DFT results

Within DFT-PBE, CuGaO2 [P3m1] (remark: doubtful: it includes the strain energy of another functional's geometry) is found to have a ΔHf of -0.97 eV/atom. Within DFT-PBEsol, orthorhombic Mo2TiVSi4 [Pmm2, orthorhombic] is found to have a ΔHf of -0.39 eV/atom. Within optB88-vdW, NbMoSe2S2 [Pm] (2 + 2 superlattice) is found to have a ΔHf of -0.95 eV/atom. Within PET-MAD-S 1.6 (machine-learned potential), monoclinic NbWGeSi3 [Cm, monoclinic] is found to have a ΔHf of -0.30 eV/atom. BaSrHfSnO6 [R-3m] (2 + 2 superlattice) was studied in DFT (r2SCAN), where its ΔHf equals -3.12 eV/atom. YNbO4 [I-4m2] was studied in DFT-PBEsol, where its ΔHf equals -3.16 eV/atom. LiCdB2 [P-6m2] (3 + 3 superlattice) was studied in DFT-PBE (remark: doubtful: it includes the strain energy of another functional's geometry), where its ΔHf equals 0.23 eV/atom. Within DFT (LDA), Cu3PdN [Pm-3m] (remark: doubtful: it includes the strain energy of another functional's geometry) is found to have a ΔHf of 0.03 eV/atom. hexagonal sodium bismuthide [P6_3/mmc, hexagonal] was studied in revPBE+D3 (remark: doubtful: it includes the strain energy of another functional's geometry), where its ΔHf equals -0.35 eV/atom. In the lab, Na3Bi (P63/mmc) shows a formation enthalpy of -190.5 kJ/mol. Within optB88-vdW, La2Pt4AlGeSi2 [P4mm] (1 + 1 superlattice) (remark: doubtful: it includes the strain energy of another functional's geometry) is found to have a ΔHf of -1.03 eV/atom. Within DFT (LDA), monoclinic YBiO2Cl2 [P2_1/m, monoclinic] (superlattice, 4/4 stacking) is found to have a ΔHf of -2.52 eV/atom. rhombohedral ordered ScGa0.5Al0.5O3 [R3, rhombohedral] was studied in vdW-DF-cx (remark: doubtful: it includes the strain energy of another functional's geometry), where its ΔHf equals -3.14 eV/atom. monoclinic TiPt2NiSi4 [Pm, monoclinic] was studied in WC (remark: doubtful: it includes the strain energy of another functional's geometry), where its ΔHf equals -0.59 eV/atom. MoWO6 [P21/m] (2 + 2 superlattice) was studied in DFT-PBEsol, where its ΔHf equals -2.08 eV/atom. Within SevenNet-l3i5+D3(BJ) (machine-learned potential), an atomically thin sheet of Sb2SeTe2 is found to have a ΔHf of -0.09 eV/atom. Within PET-OMAD-S (machine-learned potential), a sheet of NbSe2 (remark: doubtful: it includes the strain energy of another functional's geometry) is found to have a ΔHf of -0.86 eV/atom.